Within r2SCAN+rVV10, AsH<sub>3</sub> adsorption complex on hydroxylated wz-ZnO(10-10) (3.0 terminal OH/nm², 3.0 bridging OH/nm², 3.0 H<sub>2</sub>O/nm²) (coverage 0.75 per nm², intact) is found to have a shortest nonbonded As···Zn distance between adsorbate As and surface Zn of 3.60 Å and a largest Δr(As–H) upon adsorption of -0.005 Å.